First-principles data

According to RPBE//rev-vdW-DF2, the Langmuir–Hinshelwood step RuOF₄* + BH₂* → RuOF₃* + BH₂F* on Ru(0001) has a barrier height from the separately adsorbed reactants of 0.55 eV. At the r2SCAN+rVV10//rev-vdW-DF2 level, the reaction MoCl5* + H* → MoCl4* + HCl* on Mo(110) precovered with 10.7 H per nm² (1.12 nm² cell) (remark: the same calculation in rev-vdW-DF2 missed its lab check on clean surfaces' barriers; the layer rearranges into a higher form than its reference, and a lower one may exist; an adsorbed state may be short-lived; it may split as it lands; a ligand has nearly left the adsorbed molecule; only an estimate, as no saddle converged) shows a barrier height from the separately adsorbed reactants of 1.98 eV.